Simulation summary

Q: What does HSE06 give for Mg on Hf's site next to Si on Hf's site in HfO2 (space group Pca21) (remark: some electrons of Mg_Hf–Si_Hf(-4) may be the host's own; Mg_Hf–Si_Hf(-4) may not be converged)?
A: The association energy (Mg_Hf²⁻ + Si_Hf²⁻ ⇌ (Mg_Hf–Si_Hf)⁴⁻, positive if bound) is -0.26 eV.